At the r2SCAN level, Mg4Pd5Ag (P4/mmm, #123) shows an electrons per atom (filled shells, Pd 4d) of 9.6, a band centre from the Fermi level (filled shells, Pd 4d) of -3.05 eV, an electrons per atom (filled shells, Ag 4d) of 9.9 and a band centre from the Fermi level (filled shells, Ag 4d) of -4.50 eV.